Computed values

At the RPBE level, neutral Hf on the Nb site (Hf_Nb) in Hf3NbN4 (space group Pm-3m) (32-atom cell) (remark: doubtful) shows a density of states within about 0.4 eV of the Fermi level of 0.347 states/eV per atom.
At the DFT (r2SCAN) level, gold shows a density of states within about 0.4 eV of the Fermi level of 0.304 states/eV per atom.
At the DFT (PBEsol) level, a neutral O vacancy (6-fold site) in Sr2ZrRuO6 (space group I4/m) (30-atom cell) shows a density of states within about 0.4 eV of the Fermi level of 0.353 states/eV per atom, a spin polarisation near the Fermi level of -67.39 %, a net spin moment of the cell of 5.999 μB and a largest spin moment on one atom of 1.674 μB.
According to DFT (PBE), CrMn2GaN (space group Pmm2) has a density of states within about 0.4 eV of the Fermi level of 0.868 states/eV per atom, a spin polarisation near the Fermi level of 0.26 % and a largest spin moment on one atom of 1.439 μB.